| Formula | Space group | Case | experiment | Functional | Remark | Result |
|---|---|---|---|---|---|---|
| AlAg | Pm-3m | - | - | GGA-PBE | - | calculated density 6.606 g/cm^3; mean distance to the closest neighbouring atom 2.803 Å; unit-cell edge length a 3.236 Å; minimum distance from Ag to any other atom 2.803 Å |
| triiron silicide | Pm-3m | - | Fe3Si (cubic, Fm-3m): density 7.23 g/cm³ | GGA-PBE | - | unit-cell edge length a 3.576 Å; calculated density 7.102 g/cm^3; mean distance to the closest neighbouring atom 2.529 Å |
| Mn5Co4Pd | P4/m | - | - | GGA-PBEsol | - | atomic volume 11.8 Å^3/atom |
| ScGa2AlO6 | R3 | -3% biaxial strain in the (0001) plane, other dimensions held | - | GGA-PBEsol | - | E_strained − E_unstrained 33.87 meV atom⁻¹; average in-plane stress (tensile positive) -19.01 GPa |
| RuCo | R-3m | +5.4% shear strain between [11-20] and [1-100] | - | GGA-PBEsol | not the ground state | net magnetic moment μ 0.44 μ_B/atom |
| molybdenum(IV) selenide | - | 2D sheet, -1.5% biaxial strain in its plane | - | GGA-PBEsol | - | frequency of the lowest Γ-point optical mode (negative values denote imaginary frequencies) 168.9 cm-1 |
| ordered Sn0.1Ge0.1Si0.8 | R3m | -0.75% biaxial strain in the (0001) plane | - | GGA-PBE | - | atomic volume 21.8 Å^3/atom |
| PtZrTiS6 | - | 2D sheet | - | r2SCAN meta-GGA | - | E_vac − E_CBM 5.28 eV |
| SnPt2Te6 | - | 2D sheet | - | DFT-LDA | - | E_vac − E_CBM 4.57 eV |
| InGa2AlSb4 | Pmm2 | - | - | DFT-LDA | doubtful: the gap is so narrow that the bands may be inverted | directionally averaged hole effective mass (harmonic mean) 0.041 m_e |
| In2AlNP2 | P3m1 | at 4.5 GPa | - | optB88-vdW | - | D(E) averaged from about 0.2 eV below to about 0.2 eV above E_F 0.085 states/eV per atom |
| Zn4SeTe3 | I-42m | - | - | r2SCAN meta-GGA | - | effective mass of electrons 0.12 m_e |
| ordered AlAs0.5Sb0.5 | R3m | - | - | PBE0 | - | calculated direct gap E_g,dir 1.959 eV |
| Ba2TiPbO6 | P4/mmm | - | - | GGA-PBEsol | - | atomic volume 14.0 Å^3/atom |
| chalcopyrite copper indium ditelluride | - | - | - | r2SCAN meta-GGA | - | frequency of the lowest Γ-point optical mode (negative values denote imaginary frequencies) 50.18 cm-1 |
| PtPd3SiGe3 | Pm | -2% biaxial strain in the (001) plane | - | PET-MAD-S 1.6 (machine-learned potential) | - | E_strained − E_unstrained 7.845 meV atom⁻¹; average in-plane stress (tensile positive) -3.987 GPa |